RPBE run on fcc Ir Σ27 (1 -4 1)/(-11 -4 5) asymmetric grain boundary (θ = 35.4°) with interstitial O, site no. 88 of 123 in order of increasing energy from a machine-learning potential, 1.06 solutes per nm² (remark: not checked against measurements) finished: segregation energy E_seg, referenced to the lowest-energy site in bulk Ir (negative means segregation is favorable) = -0.06 eV
DFT-r2SCAN run on MgZn7Se8 in F-43m, Ge on Se's site, an ordered alloy, on the 16e site with 4 Zn neighbours at a mean 2.47 Å (remark: this charge state isn't settled) finished: nearest-neighbor Ge-Zn distance (charge state +2) = 2.40 angstrom, displacement of Ge from the lattice site in charge state +2 = 1.09 angstrom, nearest-neighbor Ge-Zn distance (charge state +1) = 2.39 angstrom, displacement of Ge from the lattice site in charge state +1 = 0.45 angstrom
LAK on r2SCAN geometries run on amorphous In-Zn oxide (In:Zn = 2:1), In atom (bonded to 5 O; 2.82 Å from the defect) at interstitial H (charge -1; as a hydroxyl; nearest metals Zn at 2.4 Å, Zn at 2.5 Å, In at 2.7 Å, In at 2.8 Å and In at 3.0 Å) (remark: such values missed their lab check, which had only other elements; a learned potential made the glass; metals trap two of the electrons, and in HSE06 such forms are almost never as stable as charge +1; includes a lasting rearrangement of the glass; the sign means little, as η is near 1) finished: ¹¹⁵In quadrupolar coupling constant C_Q = 175 MHz
ωB97X-D3(BJ) run on gaseous SbH2(NHtBu), name: (tert-butylamido)dihydridoantimony finished: zero-point vibrational energy (ZPVE) = 4.170 eV
r2SCAN on HSE06 geometries run on monoclinic gallium sesquioxide, (C_O + Be_Ga) complex, charge 0, spin 1/2, on the Ga site with 4 O at a mean 1.84 Å and the O site with 3 Ga at a mean 1.87 Å, about C1 symmetry, nucleus: C with 1 O at 1.47 Å and 2 Ga at 1.96 to 1.99 Å, part of the defect and with the most spin (remark: this charge is never the stable one) finished: site spin magnetisation (Voronoi-cell integration) = 0.720 electrons
ωB97M-V//ωB97X-D3(BJ) run on gas-phase oxidative addition Ir(hfac)(CO)2 + SiH2Cl2 → Ir(SiH2Cl)(hfac)Cl(CO)2, hfac = 1,1,1,5,5,5-hexafluoropentane-2,4-dionate, hfac: hexafluoroacetylacetonate finished: transmission coefficient κ (Eckart tunneling, highest TS, 100 °C) = 1, transmission coefficient κ (Eckart tunneling, highest TS, 200 °C) = 1, transmission coefficient κ (Eckart tunneling, highest TS, 300 °C) = 1, transmission coefficient κ (Eckart tunneling, highest TS, 400 °C) = 1
LAK on r2SCAN geometries run on amorphous Ga-Zn-O with Ga:Zn = 2:1, O atom (bonded to 2 Ga and 1 Zn; 3.20 Å from the defect) at interstitial H (charge -1; as a hydroxyl; nearest metals Zn at 2.3 Å, Ga at 2.5 Å, Ga at 3.1 Å, Zn at 3.4 Å and Ga at 3.4 Å) (remark: such values missed their lab check; a learned potential made the glass; metals trap two of the electrons) finished: ¹⁷O quadrupole coupling constant (C_Q) = 4.80 MHz
r2SCAN+rVV10 on rev-vdW-DF2 geometries run on pristine MgO(100), ordered monolayer of the phosphonic acid C12H27O3P (R-PO(OH)2 → RPO3H* + H*, R = dodecyl, H* on a surface anion), molecular coverage 4.55 nm⁻², 2 per periodic cell (remark: not checked against measurements; protons moved, so the layer isn't quite the equation's product; the molecules pull a cation off the surface, and may etch it) finished: per-molecule reaction energy ΔE_r (from the uncoated surface and gaseous reactant, ΔE_r < 0 favorable) = -3.82 eV
r2SCAN+rVV10 run on single Al adatom on clean TaC(100) finished: adatom–C bond length (shortest) at the lowest-barrier diffusion transition state = 2.41 angstrom, adatom height at the transition state of the easiest hop, relative to the clean surface's outermost atom = 1.92 angstrom, Bader charge at the transition state of the lowest-barrier hop = 0.68 e, absolute value of the Hirshfeld-projected spin moment on the adatom, easiest-hop TS = 0.00 Bohr magnetons
transition-state theory on r2SCAN+rVV10 run on Ge(110), with one H on each top Ge atom, etch step (*Ge)(*GeH)2Ge(NH2) + H2O(g) → (*Ge)(*GeH)Ge(NH2)(OH) + *GeH2 (H2O breaking the Ge-Ge chain bond), 1.36 nm² cell (remark: this method missed its lab check on barriers) finished: common logarithm of the rate in s⁻¹ per empty site for crossing the barrier from the gas at 1 Torr and 25 °C = -28.5, common logarithm of the rate in s⁻¹ per empty site for crossing the barrier from the gas at 1 Torr and 250 °C = -15.6, common logarithm of the rate in s⁻¹ per empty site for crossing the barrier from the gas at 1 Torr and 600 °C = -8.7, log10 of the forward rate constant (s⁻¹) at 25 °C, starting from the adsorbed reactant = -24.4, log10 of the forward rate constant (s⁻¹) at 250 °C, starting from the adsorbed reactant = -9.4, log10 of the forward rate constant (s⁻¹) at 600 °C, starting from the adsorbed reactant = -1.4
DFT-HSE06 run on 4H-carborundum, (Al_Si + Al_Si) complex, 4H polytype, charge -1, spin 1/2, on the hexagonal site of Si and the hexagonal site of Si, about Cs symmetry, nucleus: Si with 4 C at 1.85 to 1.90 Å, 3.57 Å from the atom with the most spin, mean of 4 alike (remark: the isotropic part lacks core polarization) finished: weakest principal silicon-29 hyperfine coupling = 9.04 MHz, intermediate-magnitude principal value of the ²⁹Si hyperfine tensor = 9.27 MHz, largest-magnitude principal value of the ²⁹Si hyperfine tensor = 9.59 MHz
PBEsol on HSE06 geometries run on monoclinic hafnium(IV) oxide in P21/c, (Sn_Hf + Nb_Hf) complex, charge 0, spin 1/2, about C1 symmetry, nucleus: Sn with 7 O at 2.03 to 2.36 Å, part of the defect, 3.4 Å from the atom with the most spin (remark: the isotropic part lacks core polarization) finished: isotropic ¹¹⁹Sn hyperfine coupling constant A_iso = -3448 MHz, axial component b of the tin-119 hyperfine tensor (A∥ = A_iso + 2b) = -10.4 MHz
r2SCAN+rVV10 run on hydroxylated (101) face of α-cristobalite SiO2 with 4.9 OH nm⁻² present as single silanols, gain peak (mostly the O-H stretch of hydrogen-bonded OH bonded to Si; the higher in wavenumber of 2 such) in the infrared difference spectrum (after less before, reacting groups only, field normal to the surface, 20 cm-1 line width) of the step Hf-O-H* + InMe3 → Hf-O-InMe2* + CH4 (earlier: HfCl4 binds at O-H and loses Cl as HCl, then H2O replaces the grafted group's Cl with OH, releasing HCl (three times)), 1.6 nm² per periodic cell (remark: not checked against measurements; the product may have lower forms) finished: increase in I_IR per cell, reported as one line of the same peak amplitude = 180 km/mol
DFT-PBEsol run on β-Si3N4(0001) surface terminated with 6.0 NH2 and 6.0 NH per nm², band of the antisymmetric N-H stretch of hydrogen-bonded NH2 bonded to Hf and Si (one mode per cell) at the reacting site after the step N-HfCl3* + N2H4 → N-HfCl2(NHNH2)* + HCl (earlier: HfCl4 binds at N-H and loses Cl as HCl), 1.5 nm² per periodic cell (remark: such values missed their lab check in r2SCAN+rVV10; the product may have lower forms) finished: harmonic frequency = 3403 cm-1
DFT-HSE06 run on aluminium nitride, (Mg_Al + C_N) complex, charge -1, spin 1/2, about C3v symmetry, nucleus: N with 4 Al at 1.88 to 1.92 Å, 2.94 Å from the atom with the most spin, mean of 3 alike finished: ¹⁴N Fermi contact hyperfine constant = 6.81 MHz, ¹⁴N anisotropic hyperfine constant b (A∥ = a + 2b) = 2.14 MHz, e²Qq/h (¹⁴N) = 0.12 MHz, quadrupole asymmetry parameter = 0.07, site spin magnetisation (Voronoi-cell integration) = 0.039 electrons, PAW-sphere s spin population of the atom = 0.003 electrons
r2SCAN+rVV10 run on Ga adatom on Zn(0001) finished: adatom–Zn bond length (shortest) at the lowest-barrier diffusion transition state = 2.66 angstrom, adatom height at the transition state of the easiest hop, relative to the clean surface's outermost atom = 2.13 angstrom, Bader charge at the transition state of the lowest-barrier hop = 0.18 e, absolute value of the Hirshfeld-projected spin moment on the adatom, easiest-hop TS = 0.00 Bohr magnetons
TASK run on hydrogen at an interstitial site near the junction of orthorhombic-phase HfO2(100) and amorphous SiO2, 4.0 Å inside o-HfO2 from interface #2, 1 O neighbours at charge +1, 3 Hf neighbours at charge -1 (remark: one site in one model; the H stays a proton, with its electrons on the stack's own atoms; the same calculation in HSE06 missed its lab check) finished: effective correlation energy U_eff at charge state 0 = -2.76 eV
r2SCAN molecular dynamics run on GaAs(100)-(2×2), ending in As-S pairs, recoil ejection of Ga from the surface, Ga kicked along the outward surface normal with 9.38 eV, bonded by 3 Ga-As and 1 Ga-S bonds, 1.50 Å beneath the topmost atom, 1.28 nm² supercell, T = 0 K, single trajectory finished: kinetic energy of Ga along the surface normal at t = 224.17 fs = 1.16 eV
rev-vdW-DF2 run on pristine Ru(0001), band of the antisymmetric deformation of CH3 bonded to three Ru (2 modes per cell) at the reacting site after the step AlMe2(OiPr) → AlMe(OiPr)* + Me*, 1.0 nm² per periodic cell (remark: such values missed their lab check in r2SCAN+rVV10; the product may have lower forms) finished: intensity-weighted harmonic frequency ΣI_iω_i/ΣI_i = 1268 cm-1
HISS run on diamond cubic Si in Fd-3m, Au on Si's site next to Ga on Si's site, net spin 1 μB at charge +1 and 2 μB at charge 0 (remark: the spin is unsure; such values missed their lab check) finished: luminescence band width at 0 K for capture of an electron by the defect with charge +1 = 0.10 eV
r2SCAN with semicore states run on amorphous Ga-Zn-O with Ga:Zn = 1:1, Ga atom (bonded to 4 O at 1.79 to 1.93 Å), quenched structure 4, no defects (remark: such values missed their lab check; a learned potential made the glass) finished: quadrupole interaction constant C_Q of the ⁷¹Ga nucleus = -28.3 MHz
ωB97M-V without VV10//ωB97X-D3(BJ) run on gaseous B(NH2)(NHtBu)2, name: aminobis(tert-butylamino)borane (remark: not checked against measurements) finished: static isotropic electronic polarizability α_iso = 20.9 Å3
DFT-HSE06 run on m-zirconium(IV) oxide, (Si_Zr + Cl_O) complex, charge 0, spin 1/2, on the O site with 3 Zr at a mean 2.09 Å, about C1 symmetry, nucleus: Cl with 1 Si at 2.35 Å, 2 Zr at 2.54 Å and 1 O at 2.70 Å, part of the defect, 2.54 Å from the atom with the most spin (remark: this charge is never the stable one) finished: ³⁵Cl NQCC = -20.7 MHz, quadrupole asymmetry parameter = 0.61, site spin magnetisation (Voronoi-cell integration) = 0.009 electrons, atomic d spin population ρ_d (PAW sphere) = 0.002 electrons
r2SCAN+rVV10//rev-vdW-DF2 run on reaction NiCp(NO)(g) + 2 SiH4(g) → NiSi2(s) + 1/2 CpH(g) + 5/4 C2H4(g) + NH3(g) + H2O(g) (remark: this method missed its lab check, putting depositions too far uphill) finished: ΔE_elec of reaction = -5.17 eV, ΔG at 200 °C with each gas at 1 bar = -5.18 eV, ΔG at 300 °C with each gas at 1 bar = -5.30 eV, ΔG at 400 °C with each gas at 1 bar = -5.41 eV